formula, symmetry, method, formation enthalpy [eV/atom]
TlSr₁₆Bi₈Sc₆RhO₄₈, P-1, r2SCANh, -2.47
P₂₀S₃, Pc, r2SCAN+rVV10, -0.01